r2SCAN meta-GGA gives a Ga atom (neighbours O at 1.76, 1.83, 1.85 and 1.90 Å; nearest metal Ga at 2.97 Å; 4.24 Å from the defect) at an O vacancy (charge +1; the missing O was bonded to 1 In and 2 Ga; nearest metals Ga at 2.1 Å, In at 2.1 Å, Ga at 2.6 Å, Ga at 2.9 Å and Ga at 3.4 Å) in amorphous In-Ga oxide (In:Ga = 1:5) (remark: not checked against measurements; a learned potential made the glass; it may ionize in a larger cell; this method's Ga and In couplings were 30 to 70% too small in two measured radicals; the isotropic part lacks core polarization; this form is never the stable one in HSE06) an isotropic ⁶⁹Ga hyperfine coupling of 158 MHz, a principal ⁶⁹Ga hyperfine value (smallest in size) of 153 MHz, a principal ⁶⁹Ga hyperfine value (middle in size) of 153 MHz and a principal ⁶⁹Ga hyperfine value (largest in size) of 168 MHz. LAK on r2SCAN geometries predicts that a Ga atom (neighbours O at 1.83, 1.88, 1.88 and 1.88 Å; nearest metal In at 3.18 Å; 2.4 Å from the defect) at interstitial H (charge 0; as H on metal; nearest metals Zn at 1.8 Å, Ga at 2.1 Å, Ga at 2.4 Å, Ga at 2.6 Å and Ga at 3.3 Å) in melt-quenched amorphous InGaZnO4 (quench rate 3 K/ps) (remark: a learned potential made the glass; the structure isn't a minimum in HSE06; the isotropic part lacks core polarization; this form is never the stable one in HSE06) has an isotropic ⁶⁹Ga hyperfine coupling of -40.7 MHz, a principal ⁶⁹Ga hyperfine value (smallest in size) of -39.0 MHz, a principal ⁶⁹Ga hyperfine value (middle in size) of -40.7 MHz and a principal ⁶⁹Ga hyperfine value (largest in size) of -42.2 MHz. HSE06 on r2SCAN geometries predicts that a Ga atom (neighbours O at 1.83, 1.83, 1.91 and 1.92 Å; H at 1.95 Å; nearest metal Ga at 3.04 Å; 1.95 Å from the defect) at interstitial H (charge 0; as H on metal; nearest metals In at 1.9 Å, Ga at 2.0 Å, Zn at 2.4 Å, In at 3.5 Å and Zn at 3.6 Å) in amorphous mixed oxide of indium, gallium and zinc in the atomic proportions 3:1:1 (remark: a learned potential made the glass; the structure isn't a minimum in HSE06; this method's Ga and In couplings were 30 to 70% too small in two measured radicals; the isotropic part lacks core polarization; this form is never the stable one in HSE06) has an isotropic ⁶⁹Ga hyperfine coupling of -157 MHz, a principal ⁶⁹Ga hyperfine value (smallest in size) of -138 MHz, a principal ⁶⁹Ga hyperfine value (middle in size) of -164 MHz and a principal ⁶⁹Ga hyperfine value (largest in size) of -169 MHz. r2SCAN meta-GGA gives a Ga atom (neighbours O at 1.87, 1.87, 1.89 and 2.02 Å; nearest metal Ga at 2.77 Å; 1.95 Å from the defect) at an O vacancy holding one H (charge 0; as H on metal; the missing O was bonded to 4 Ga; nearest metals Ga at 1.6 Å, Ga at 2.0 Å, Ga at 2.2 Å, Ga at 2.2 Å and Ga at 3.3 Å) in amorphous Ga2O3 (remark: not checked against measurements; a learned potential made the glass; it may ionize in a larger cell; this method's Ga and In couplings were 30 to 70% too small in two measured radicals; the isotropic part lacks core polarization; this form is never the stable one in HSE06) an isotropic ⁶⁹Ga hyperfine coupling of 887 MHz, a principal ⁶⁹Ga hyperfine value (smallest in size) of 853 MHz, a principal ⁶⁹Ga hyperfine value (middle in size) of 855 MHz and a principal ⁶⁹Ga hyperfine value (largest in size) of 955 MHz. r2SCAN meta-GGA gives a Ga atom (neighbours O at 1.82, 1.84, 1.87 and 1.93 Å; nearest metal Zn at 2.98 Å; 4.17 Å from the defect) at an O vacancy (charge +1; the missing O was bonded to 1 In, 1 Ga and 1 Zn; nearest metals Ga at 1.7 Å, In at 2.1 Å, Zn at 2.4 Å, In at 3.5 Å and In at 3.5 Å) in amorphous mixed oxide of indium, gallium and zinc in the atomic proportions 1:1:4 (remark: not checked against measurements; a learned potential made the glass; it may ionize in a larger cell; this method's Ga and In couplings were 30 to 70% too small in two measured radicals; the isotropic part lacks core polarization; this form is never the stable one in HSE06) an isotropic ⁶⁹Ga hyperfine coupling of 62.2 MHz, a principal ⁶⁹Ga hyperfine value (smallest in size) of 59.7 MHz, a principal ⁶⁹Ga hyperfine value (middle in size) of 59.8 MHz and a principal ⁶⁹Ga hyperfine value (largest in size) of 67.0 MHz. r2SCAN meta-GGA gives a Ga atom (neighbours O at 1.84, 1.88 and 1.89 Å; nearest metal Ga at 3.17 Å; 1.64 Å from the defect) with the most spin in its sphere at an O vacancy (charge +1; the missing O was bonded to 3 Ga; nearest metals Ga at 1.6 Å, Ga at 2.3 Å, Ga at 2.5 Å, Ga at 2.9 Å and Ga at 3.3 Å) in a-Ga-Zn-O (cation ratio Ga:Zn = 5:1) (remark: not checked against measurements; a learned potential made the glass; it may ionize in a larger cell; this method's Ga and In couplings were 30 to 70% too small in two measured radicals; the isotropic part lacks core polarization; this form is never the stable one in HSE06) an isotropic ⁶⁹Ga hyperfine coupling of 2916 MHz, a principal ⁶⁹Ga hyperfine value (smallest in size) of 2843 MHz, a principal ⁶⁹Ga hyperfine value (middle in size) of 2844 MHz and a principal ⁶⁹Ga hyperfine value (largest in size) of 3061 MHz. r2SCAN meta-GGA predicts that a Ga atom (neighbours O at 1.81, 1.84 and 1.85 Å; nearest metal In at 2.83 Å; 1.6 Å from the defect) at an O vacancy (charge +1; the missing O was bonded to 2 In and 1 Ga; nearest metals Ga at 1.6 Å, In at 2.0 Å, Zn at 3.2 Å, Zn at 3.3 Å and In at 3.3 Å) in amorphous mixed oxide of indium, gallium and zinc in the atomic proportions 5:1:6 (remark: not checked against measurements; a learned potential made the glass; this method's Ga and In couplings were 30 to 70% too small in two measured radicals; the isotropic part lacks core polarization; this form is never the stable one in HSE06) has an isotropic ⁶⁹Ga hyperfine coupling of 633 MHz, a principal ⁶⁹Ga hyperfine value (smallest in size) of 575 MHz, a principal ⁶⁹Ga hyperfine value (middle in size) of 578 MHz and a principal ⁶⁹Ga hyperfine value (largest in size) of 746 MHz. HSE06 on r2SCAN geometries gives a Ga atom (neighbours O at 1.82, 1.83, 1.83 and 1.88 Å; nearest metal Ga at 3.03 Å; 2.47 Å from the defect) at interstitial H (charge 0; as H on metal; nearest metals Zn at 1.8 Å, Zn at 1.9 Å, Ga at 2.5 Å, Ga at 3.2 Å and Zn at 3.5 Å) in a-Ga-Zn-O (cation ratio Ga:Zn = 1:1) (remark: a learned potential made the glass; the structure isn't a minimum in HSE06; this method's Ga and In couplings were 30 to 70% too small in two measured radicals; the isotropic part lacks core polarization; this form is never the stable one in HSE06) an isotropic ⁶⁹Ga hyperfine coupling of -31.4 MHz, a principal ⁶⁹Ga hyperfine value (smallest in size) of -30.7 MHz, a principal ⁶⁹Ga hyperfine value (middle in size) of -31.6 MHz and a principal ⁶⁹Ga hyperfine value (largest in size) of -31.9 MHz. LAK on r2SCAN geometries gives a Ga atom (neighbours O at 1.82, 1.87 and 1.88 Å; nearest metal Zn at 2.92 Å; 1.76 Å from the defect) with the most spin in its sphere at an O vacancy (charge +1; the missing O was bonded to 3 In and 1 Ga; nearest metals Ga at 1.8 Å, In at 2.4 Å, In at 2.5 Å, In at 2.6 Å and Zn at 3.0 Å) in amorphous In-Ga-Zn oxide (In:Ga:Zn = 1:3:2) (remark: not checked against measurements; a learned potential made the glass; the isotropic part lacks core polarization; this form is never the stable one in HSE06) an isotropic ⁶⁹Ga hyperfine coupling of 2076 MHz, a principal ⁶⁹Ga hyperfine value (smallest in size) of 2006 MHz, a principal ⁶⁹Ga hyperfine value (middle in size) of 2008 MHz and a principal ⁶⁹Ga hyperfine value (largest in size) of 2214 MHz. HSE06 on r2SCAN geometries gives a Ga atom (neighbours O at 1.80, 1.84, 1.87 and 1.90 Å; nearest metal Zn at 2.69 Å; 2.67 Å from the defect) at an O vacancy holding two H (charge +1; as two H on metals; the missing O was bonded to 2 Ga and 1 Zn; nearest metals Ga at 1.7 Å, Zn at 1.8 Å, Ga at 2.9 Å, Zn at 3.5 Å and Zn at 3.5 Å) in a-Ga-Zn-O (cation ratio Ga:Zn = 1:5) (remark: a learned potential made the glass; this method's Ga and In couplings were 30 to 70% too small in two measured radicals; the isotropic part lacks core polarization; this form is never the stable one in HSE06) an isotropic ⁶⁹Ga hyperfine coupling of -34.4 MHz, a principal ⁶⁹Ga hyperfine value (smallest in size) of -34.0 MHz, a principal ⁶⁹Ga hyperfine value (middle in size) of -34.3 MHz and a principal ⁶⁹Ga hyperfine value (largest in size) of -34.8 MHz. LAK on r2SCAN geometries gives a Ga atom (neighbours O at 1.83, 1.86 and 1.87 Å; nearest metal Zn at 2.77 Å; 1.63 Å from the defect) with the most spin in its sphere at an O vacancy (charge +1; the missing O was bonded to 3 Ga; nearest metals Ga at 1.6 Å, Ga at 1.9 Å, Ga at 2.2 Å, Zn at 3.4 Å and Ga at 3.5 Å) in amorphous Ga-Zn oxide (Ga:Zn = 2:1) (remark: not checked against measurements; a learned potential made the glass; the isotropic part lacks core polarization; this form is never the stable one in HSE06) an isotropic ⁶⁹Ga hyperfine coupling of 1319 MHz, a principal ⁶⁹Ga hyperfine value (smallest in size) of 1254 MHz, a principal ⁶⁹Ga hyperfine value (middle in size) of 1257 MHz and a principal ⁶⁹Ga hyperfine value (largest in size) of 1445 MHz. r2SCAN meta-GGA gives a Ga atom (neighbours O at 1.86, 1.87, 1.88, 1.94 and 2.35 Å; nearest metal Ga at 3.10 Å; 2.8 Å from the defect) at interstitial H (charge 0; as H on metal; nearest metals Ga at 2.0 Å, Ga at 2.7 Å, Ga at 2.8 Å, Ga at 3.0 Å and Ga at 3.1 Å) in a-In-Ga-O (cation ratio In:Ga = 1:2) (remark: a learned potential made the glass; this method's Ga and In couplings were 30 to 70% too small in two measured radicals; the isotropic part lacks core polarization; this form is never the stable one in HSE06) an isotropic ⁶⁹Ga hyperfine coupling of -18.3 MHz, a principal ⁶⁹Ga hyperfine value (smallest in size) of -17.1 MHz, a principal ⁶⁹Ga hyperfine value (middle in size) of -18.9 MHz and a principal ⁶⁹Ga hyperfine value (largest in size) of -18.9 MHz. HSE06 on r2SCAN geometries gives a Ga atom (neighbours O at 1.84, 1.86 and 1.86 Å; nearest metal Zn at 3.02 Å; 1.82 Å from the defect) with the most spin in its sphere at an O vacancy (charge +1; the missing O was bonded to 1 In, 1 Ga and 2 Zn; nearest metals Ga at 1.8 Å, Zn at 2.2 Å, Zn at 2.3 Å, In at 2.5 Å and Zn at 3.5 Å) in amorphous mixed oxide of indium, gallium and zinc in the atomic proportions 2:1:3 (remark: not checked against measurements; a learned potential made the glass; this method's Ga and In couplings were 30 to 70% too small in two measured radicals; the isotropic part lacks core polarization; this form is never the stable one in HSE06) an isotropic ⁶⁹Ga hyperfine coupling of 1434 MHz, a principal ⁶⁹Ga hyperfine value (smallest in size) of 1368 MHz, a principal ⁶⁹Ga hyperfine value (middle in size) of 1371 MHz and a principal ⁶⁹Ga hyperfine value (largest in size) of 1562 MHz. r2SCAN meta-GGA predicts that a Ga atom (neighbours O at 1.83, 1.84 and 1.91 Å; nearest metal Zn at 3.12 Å; 1.85 Å from the defect) with the most spin in its sphere at an O vacancy (charge +1; the missing O was bonded to 2 Ga and 1 Zn; nearest metals Ga at 1.8 Å, Zn at 2.0 Å, In at 2.5 Å, Ga at 3.0 Å and Zn at 3.2 Å) in amorphous In-Ga-Zn oxide (In:Ga:Zn = 2:3:1) (remark: not checked against measurements; a learned potential made the glass; it may ionize in a larger cell; this method's Ga and In couplings were 30 to 70% too small in two measured radicals; the isotropic part lacks core polarization; this form is never the stable one in HSE06) has an isotropic ⁶⁹Ga hyperfine coupling of 2093 MHz, a principal ⁶⁹Ga hyperfine value (smallest in size) of 2033 MHz, a principal ⁶⁹Ga hyperfine value (middle in size) of 2035 MHz and a principal ⁶⁹Ga hyperfine value (largest in size) of 2212 MHz. LAK on r2SCAN geometries gives a Ga atom (neighbours O at 1.82, 1.84 and 1.85 Å; nearest metal Zn at 3.04 Å; 1.84 Å from the defect) with the most spin in its sphere at an O vacancy (charge +1; the missing O was bonded to 3 Ga; nearest metals Ga at 1.8 Å, Ga at 2.0 Å, Ga at 2.2 Å, Zn at 2.9 Å and Ga at 2.9 Å) in amorphous mixed oxide of indium, gallium and zinc in the atomic proportions 1:4:1 (remark: not checked against measurements; a learned potential made the glass; it may ionize in a larger cell; the isotropic part lacks core polarization; this form is never the stable one in HSE06) an isotropic ⁶⁹Ga hyperfine coupling of 2108 MHz, a principal ⁶⁹Ga hyperfine value (smallest in size) of 2042 MHz, a principal ⁶⁹Ga hyperfine value (middle in size) of 2043 MHz and a principal ⁶⁹Ga hyperfine value (largest in size) of 2240 MHz. LAK on r2SCAN geometries predicts that a Ga atom (neighbours O at 1.82, 1.85 and 1.87 Å; nearest metal In at 3.01 Å; 1.54 Å from the defect) with the most spin in its sphere at an O vacancy (charge +1; the missing O was bonded to 3 In and 1 Ga; nearest metals Ga at 1.5 Å, In at 1.9 Å, In at 2.3 Å, In at 2.9 Å and Ga at 3.7 Å) in amorphous mixed oxide of indium, gallium and zinc in the atomic proportions 3:2:1 (remark: not checked against measurements; a learned potential made the glass; the isotropic part lacks core polarization; this form is never the stable one in HSE06) has an isotropic ⁶⁹Ga hyperfine coupling of 917 MHz, a principal ⁶⁹Ga hyperfine value (smallest in size) of 857 MHz, a principal ⁶⁹Ga hyperfine value (middle in size) of 861 MHz and a principal ⁶⁹Ga hyperfine value (largest in size) of 1034 MHz.